DFT results

At the DFT (PBE) level, MoAg in Cmmm (+3% uniaxial strain along [100]) shows a calculated band-gap energy of 0.00 eV.
At the SevenNet-l3i5 (machine-learned potential) level, tetragonal ordered Hf₀.₅Zr₀.₅O₂ in I4̄m2 shows a formation energy of -3.44 eV atom⁻¹.
At the PBE+D3 level, trigonal Al₃Ga₂InAs₆ in P31m shows a formation energy of -0.39 eV atom⁻¹.
At the DFT-LDA level, WP in P63mc shows a DOS near E_F (about ±0.2 eV) of 0.653 states/eV per atom and a mean carrier speed at the Fermi energy of 4.468 10⁵ m/s.
At the r2SCAN meta-GGA level, trigonal InAl₅P₆ in P31m shows a bulk modulus K of 86 GPa.
At the DFT (PBE) level, cubic KO₄I in F4̄3m (on the lattice of RbO4I) shows a mean distance to the closest neighbouring atom of 2.119 angstrom and an avg. NN distance at the K site (12 neighbors) of 3.547 angstrom.
At the CHGNet 0.3.0 (machine-learned potential) level, Pb2ZrTiO6 in P4mm (-2.4% biaxial strain in the (100) plane) shows a volume of 14.2 Å3/atom.
At the DFT (PBEsol) level, orthorhombic Al₂Ti in Cmmm shows a DOS near E_F (about ±0.2 eV) of 0.441 states/eV per atom.